Compound; Space group; Case; Method; γ_surf [J m⁻²]
Br1 F1 Tl1; Pm; (11-1) slab; r²SCAN+rVV10; 0.3